When B2 AlCo (110) [No. 221] (slab thickness = 18.1 Å) is calculated with MACE-MPA-0 (machine-learned potential), the γ_surf is 2.10 J/m².